Computed values

rubidium silver niobium sulfide Rb2AgNbS4 (Fddd), S self-interstitial / r2SCAN+rVV10 with HSE06 band edges (remark: further charges may be stable) / PL band width W(300 K) for electron capture by the +1 state 0.33 eV
tantalum manganese phosphide TaMnP (Pnma), (001) surface plane, top layer Mn, then P / DFT (r2SCAN) / directionally averaged tensile surface stress 2.0 N/m